First-principles data

r²SCAN predicts that non-polar orthorhombic (Pbcn) HfO2 with Ca on 3.12% of the cation sites and Ta on 6.25% of the cation sites (stress-free, one quasi-random Hf29Ta2CaO64 cell) (remark: not checked against measurements) has a shortest edge of the pseudocubic cell of 4.903 Å, a middle edge of the pseudocubic cell of 5.225 Å and a longest edge of the pseudocubic cell of 5.748 Å.
GGA-PBEsol gives P21/c HfO2 with 6.25% of the cations replaced by Si and 6.25% by Ti (relaxed lattice parameters and positions (zero stress), one Hf28Si2Ti2O64 SQS, no configurational averaging) (remark: not checked against measurements; a more distorted form of the stress-free monoclinic phase is lower) a shortest edge of the pseudocubic cell of 5.051 Å, a middle edge of the pseudocubic cell of 5.102 Å and a longest edge of the pseudocubic cell of 5.285 Å.
LDA gives antipolar orthorhombic Pbca Hf0.5Zr0.5O2 with 1.56% uncompensated O vacancies on the O sites (in-plane cell vectors of the polar phase's (111) plane scaled by 0% biaxial strain, own orientation of lowest energy, one special quasi-random Hf16Zr16O63 cell) (remark: not checked against measurements) a shortest edge of the pseudocubic cell of 4.979 Å, a middle edge of the pseudocubic cell of 5.006 Å and a longest edge of the pseudocubic cell of 5.196 Å.
r²SCAN gives Ce-doped polar orthorhombic HfO2 (Pca2₁) with Ce on 12.5% of cation sites (in-plane cell vectors of the polar phase's (111) plane scaled by -2% biaxial strain, own orientation of lowest energy, one special quasi-random Hf28Ce4O64 cell) (remark: not checked against measurements) a shortest edge of the pseudocubic cell of 5.064 Å, a middle edge of the pseudocubic cell of 5.092 Å and a longest edge of the pseudocubic cell of 5.239 Å.